Within AM05, hexagonal Cr3Pt [No. 194] (remark: doubtful: it includes the strain energy of another functional's geometry) is found to have a relative energy E_rel (reference: Pm-3n structure) of 16.76 meV per atom.